We ran PBEsol on HSE06 geometries on S on O's site next to Sn on Si's site in alpha-quartz SiO2 in P3221 (charge +3, spin 1/2, about C1 symmetry, nucleus: S with 2 O at 1.55 Å, part of the defect and with the most spin) and found that its net spin on the atom (in its Voronoi cell) is 0.594 electrons.
We ran HSE06 ΔSCF on r2SCAN+rVV10 geometries on a P atom (bonded to 3 H, and to Hf of the surface) of intact adsorbed PH3 on amorphous HfO2 with 6.7 F per nm² (coverage 0.84 per nm²) (remark: not checked against measurements; one small patch, and a learned potential made the glass; the surface is metastable, as it has a lower form; a bond of the surface opens) and found that its core-level P 2p3/2 binding-energy shift (relative to P bonded to 3 H in gaseous PH3) is 0.30 eV.